With ωB97M-V/C-PCM//B3LYP-D4, we obtain for the aqueous cleavage of the Si-O bond of Si(OH)3-OSi(OH)3 (a cluster model of SiO2) by OH⁻ (6 further explicit waters, etchant at 1 mol/L, associative path) (remark: this method missed its lab check; in ωB97M-V/SMD it lies below a neighboring minimum, so is no barrier from that side) a Gibbs energy of the second transition state relative to the separated reactants (2 H transfers, 25 °C) of 20.7 kJ/mol.
With LC-ωPBE-D3(BJ)/SMD//B3LYP-D4, we obtain for the aqueous cleavage of the Si-Si bond of SiH2-Si on an edge of a ten-atom cage cut from silicon and capped with H, as on a (100) face (a cluster model of silicon) by HF2⁻ (3 further explicit waters, etchant at 1 mol/L, associative path) (remark: this method missed its lab check; no saddle was found, so a constrained structure stands in for it) a Gibbs energy of the second transition state relative to the separated reactants (Si-Si breaks, 25 °C) of 122.1 kJ/mol.
Calculations on water attack facilitated by H3PO4(aq) on the SiN_x model cluster Si(NH2)2(OH)-NH2 with rupture of the Si–N bond (1 M etchant, 3 more waters treated explicitly, associative channel) with LC-ωPBE-D3(BJ)/SMD//B3LYP-D4 (remark: this method missed its lab check; in ωB97M-V/SMD it lies below a neighboring minimum, so is no barrier from that side) yield a Gibbs energy of the second transition state relative to the separated reactants (2 H transfers, 25 °C) of -21.7 kJ/mol.
Calculations on the aqueous cleavage of the Ge-S bond of GeH2(OH)-SGeH3 (a cluster model of GeS2) by OH⁻ (3 further explicit waters, etchant at 1 mol/L, associative path) with ωB97M-V/C-PCM//B3LYP-D4 (remark: this method missed its lab check; no saddle was found, so a constrained structure stands in for it) yield a Gibbs energy of the second transition state relative to the separated reactants (Ge-S breaks, 25 °C) of 13.7 kJ/mol.